formula & space group & case & theory & remark & result \\
\hline
AlH$_2$I adsorbed on the Al/Co-terminated CoAl(110) surface & - & - & detailed balance with unit sticking on RPBE//rev-vdW-DF2 & the same calculation in rev-vdW-DF2 missed its lab check on binding energies; some starts fell apart, so it may be short-lived & common logarithm of the desorption rate coefficient k$_{des}$ in s⁻¹ at 200 °C -14.9; common logarithm of the desorption rate coefficient k$_{des}$ in s⁻¹ at 300 °C -9.5; common logarithm of the desorption rate coefficient k$_{des}$ in s⁻¹ at 400 °C -5.7 \\
gaseous PbF2 & - & name: lead difluoride & ωB97M-V without VV10//ωB97X-D3(BJ) & not checked against measurements & mean electronic polarisability at zero frequency 5.54 Å^3 \\
bare AlN(10-10) & - & surface Al atom (bonded to 3 N, and to O of the adsorbate; 0.1 Å above the adsorbate-free surface's top heavy atom) beside intact adsorbed CO2, coverage 1.08 per nm² & HSE06 ΔSCF on r2SCAN+rVV10 geometries & its lab check passed, but had no case like this & Al 2p3/2 chemical shift referenced to the substrate's own Al 2p3/2 line 0.92 eV \\
iridium (Ir) & Fm$\bar{3}$m & in shear on (111) along [11-2], other stresses relaxed & r2SCAN & - & lowest phonon frequency at 7% shear strain (small-supercell wavevectors, translational modes excluded, negative if imaginary) 2.25 THz; lowest phonon frequency at 10.5% shear strain (small-supercell wavevectors, translational modes excluded, negative if imaginary) 0.82 THz \\
(11$\bar{2}$0) facet of α-AlF$_3$ & - & reaction Al* + F* + SiH4(g) → AlH* + SiH3F(g) at a top Al atom (originally bonded to 5 F), 1.39 nm² cell & RPBE//r2SCAN+rVV10 & not checked against measurements & energy of reaction for ligand uptake 0.53 eV \\
uncovered (0001) face of ruthenium & - & O atom (bonded to C, and to Ru of the surface) of intact adsorbed tBuCOOH, coverage 0.99 per nm² & RPBE ΔSCF on r2SCAN+rVV10 geometries & its lab check passed, but had no case like this & binding energy E$_b$ of the oxygen 1s level with respect to the Fermi energy after calibration to one experimental line 532.09 eV \\
InAl7N8 & Cm & Ga on In's site, an ordered alloy, with the pure elements as reservoirs & HSE06 & not checked against measurements & ΔH$_f$ (E$_F$ = E$_{VBM}$ + E$_g$/2) -1.92 eV; equilibrium charge state for a mid-gap Fermi level 0.00 e; charge-state 0 formation energy (E$_F$ at the VB maximum) -1.92 eV \\
gaseous RuOF & - & - & r2SCAN-D4//PBE0-D3(BJ) & a ground state's spin is unsure & energy of the quartet relative to the doublet -3.8 kJ/mol \\
α-cristobalite SiO2(101) with 4.9 single silanols per nm² & - & etch step (*O)SiF3 + CH3F(g) → *OCH3 + SiF4(g) (CH3F breaking the last Si-O back bond; once the site has reacted with 2 HF), 1.63 nm² cell & HSE06-D3(BJ)//r2SCAN+rVV10 with a CCSD(T) cluster correction & r2SCAN+rVV10 missed its lab check on barriers; a higher saddle may lie on the way; the saddle covers only a later part of the step; the saddle covers only part of the step & reverse barrier height measured from the adsorbed product state 2.74 eV \\
NaTl & Cmcm & r2SCAN structure, axes c < b < a & HSE06 + Boltzmann transport with a constant mean free path & the same calculation in r2SCAN missed its lab check; so anisotropic that a polycrystal's value can lie far from the mean & apparent carrier conc. n$_{Hall}$ at 295 K (from magnitude of avg. R$_H$) 5.27 ×10²² cm⁻³; μ$_{Hall}$/ℓ (T = 295 K, MFP ℓ in nm) 0.718 cm² V⁻¹ s⁻¹ \\
bare (010)-oriented β-Ga$_2$O$_3$ surface & - & surface O atom (bonded to 2 Ga; level with the surface's top heavy atom; one of 8 alike) & r2SCAN ΔSCF on r2SCAN+rVV10 geometries & its lab check passed, but had no case like this; the surface is metastable, as it has a lower form & O 1s binding energy (referenced to the vacuum level, calibrated to one measured line) 535.48 eV; O 1s chemical shift referenced to the substrate's own O 1s line -0.86 eV; initial-state contribution to the substrate-referenced oxygen 1s binding-energy shift -0.88 eV; final-state (screening) contribution to the O 1s binding energy shift from the substrate line 0.02 eV \\
near-interface O interstitial at Al$_2$O$_3$ on GaN(0001) & - & 3.1 Å into the amorphous Al2O3 from interface 1, the Ga face, (0001), of GaN against Al2O3, bonded to 2 Al + 1 O at charge 0, bonded to 3 Al at charge -2 & HSE06 & one site in one model; a metastable level; this method missed its lab check; includes rebonding & defect level above the GaN VBM for a change of charge from -1 to -2 with atoms frozen in the initial-state geometry 3.00 eV; Franck-Condon relaxation energy in charge state -2 after the vertical transition from -1 2.21 eV; mass-weighted distortion ΔQ (-1/-2) 8.3 amu^½ Å \\
gallium mononitride (GaN) & - & Ti$_{\mathrm{i}}$ center, charge +1, spin 3/2, about C3v symmetry, nucleus: Ga with 4 N at 1.94 to 1.95 Å, 5.63 Å from the atom with the most spin, mean of 3 alike & DD-PBE0 on HSE06 geometries & the ground state is unsure; the isotropic part lacks core polarization & Fermi contact term for ⁶⁹Ga 4.00 MHz; dipolar hyperfine coupling T(⁶⁹Ga) (A∥ = A$_{iso}$ + 2T) 0.14 MHz \\
H interstitial in 1:4:1 (In:Ga:Zn) amorphous In-Ga-Zn oxide & - & charge -1, as a hydroxyl whose O is bonded to Ga at 1.87 Å, In at 2.13 Å, with the next O 1.77 Å from H & r2SCAN & a learned potential made the glass; this method's wavenumbers just missed their lab check & harmonic vibrational frequency of the O-H stretch 3310 1/cm; O–H bond distance 0.984 angstrom; q$_{Bader}$(H) 0.63 e \\
Os(0001) & - & - & r2SCAN+rVV10 & - & first moment of the d-projected DOS of top-layer Os, relative to the Fermi level -1.70 eV \\
Si(NCO)$_4$ adsorbed on the clean Cu(111) surface & - & coverage 1.14 per nm², intact & r2SCAN+rVV10 & this method missed its lab check & ΔE$_{ads}$ (negative means binding) -0.80 eV \\
ZrO$_2$:Sn (Pca2₁, Sn on 18.8% of cation sites) & - & stress-free, one quasi-random Zr26Sn6O64 cell, lowest unconstrained path found for polarization reversal in 32 formula units & PBEsol & not checked against measurements & energy barrier to polarisation reversal, ΔE$_b$ 26.5 meV per formula unit \\
isolated He⁰–Ge⁰ atom pair & - & lowest electronic state found, classical scattering by the repulsive part of the potential, by centre-of-mass energy & scalar-relativistic ωB97M-V & not checked against measurements & σ$_m$ at 100 eV 1.35 Å²; σ$_m$ at 300 eV 0.635 Å²; σ$_m$ at 1000 eV 0.240 Å²; σ$_m$ at 3000 eV 0.0872 Å² \\
an isolated pair of neutral Sr and Xe atoms & - & lowest electronic state found, relative to the separate atoms & scalar-relativistic CCSD(T) & not checked against measurements & interatomic potential energy U(r) at r = 0.9 Å 406.3 eV; interatomic potential energy U(r) at r = 1 Å 275.6 eV; interatomic potential energy U(r) at r = 1.1 Å 193.3 eV; interatomic potential energy U(r) at r = 1.2 Å 137.9 eV; interatomic potential energy U(r) at r = 1.3 Å 99.24 eV; interatomic potential energy U(r) at r = 1.4 Å 72.77 eV \\
CaPdIn$_4$ & Cmcm & r2SCAN structure, axes a < c < b & r2SCAN & - & ρ₀λ product along a (constant mean free path approximation) 13.2 ×10⁻¹⁶ Ω m²; product of bulk resistivity and electron mean free path for current along b, with constant mean free path 20.6 ×10⁻¹⁶ Ω m²; ρ₀λ product along c (constant mean free path approximation) 17.0 ×10⁻¹⁶ Ω m²; ρλ (constant λ, from direction-averaged σ) 16.4 ×10⁻¹⁶ Ω m² \\
SiO2 on Si(001) (model 3) & - & Si atom (bonded to 3 Si at 2.37 to 2.42 Å; 1.9 Å from the defect's centre; 3.9 Å into the Si from the interface) at a Si vacancy (charge +1; spin moment 1 μB; 4.8 Å into the Si from the interface) in a stack & r2SCAN ΔSCF on HSE06 geometries & atoms' shifts narrowly missed their lab check; one small model of the interface; the mean of any spin-split line; the frozen core made Si's shifts 12% too large in test molecules & Si 2p BE shift vs. the same atom without the defect 0.64 eV \\
t-phase Hf$_{0.5}$Zr$_{0.5}$O$_2$ (P42/nmc) with 12.5% Gd (cation-site basis) and 3.12% compensating O vacancies (O-site basis) & - & stress-free, one quasi-random Hf14Zr14Gd4O62 cell & HSE06 on r2SCAN+rVV10 geometries & not checked against measurements; the tetragonal cell is distorted, and is tetragonal only on average; nearer to cubic than to tetragonal; 4f levels left out & computed band-gap energy (counting any defect levels) 5.6 eV \\
cleavage of the Si–Si bond in the Si cluster model Si(SiH$_3$)$_2$(OH)-SiH$_3$ by HF in water & - & 3 further explicit waters, etchant at 1 mol/L, associative path & ωB97M-V/SMD//B3LYP-D4 & this method missed its lab check & electronic energy ΔE of the prereaction complex referenced to the free reactants -32.0 kJ/mol; electronic energy of the first saddle point (Si–F bond making with 2 H transfers) relative to the separated-reactant asymptote 9.0 kJ/mol; electronic energy change on forming the intermediate adduct from the isolated reactants 4.0 kJ/mol; electronic energy of the second transition state relative to the separated reactants (Si-Si breaks and 2 H transfers) 42.4 kJ/mol; electronic energy of the post-reaction complex with respect to the separated reactants -130.4 kJ/mol \\
amorphous In-Ga-Zn-O (In:Ga:Zn = 1:1:2) & - & O atom (neighbours Ga at 1.82 Å (which has 4 O), In at 2.09 Å (5 O), In at 2.13 Å (5 O); 2.74 Å from the defect) at an O vacancy (charge +2; the missing O was bonded to 1 In and 2 Ga; nearest metals In at 2.2 Å, Ga at 3.0 Å, Ga at 3.0 Å, Zn at 3.1 Å and Ga at 3.4 Å) & r2SCAN with half a core hole & such values missed their lab check; a learned potential made the glass & O K-edge absorption onset shift relative to the same atom without the defect -0.71 eV; centre-of-gravity shift of the O K-edge absorption spectrum with respect to the same atom in the defect-free cell -0.19 eV \\